Calculated properties

CaMg3C8 (Immm); PET-OMAD-S (machine-learned potential) (remark: doubtful: the cell and its end members may not have kept one structure); ΔH_mix relative to MgC₂ (P42/mnm) and CaC₂ (P42/mnm): 30.36 meV/atom